Fe3PtNi4 in Pmmm, uniaxial strain ∥ [100]: -1%
functional: GGA-PBEsol
average DOS within approximately ±0.2 eV of the Fermi level: 0.868 states/eV per atom
spin polarisation near the Fermi level: -56.17 %
maximum local spin moment: 2.820 Bohr magnetons
strain energy: 1.249 meV per atom
σ (uniaxial, tension positive): -3.245 GPa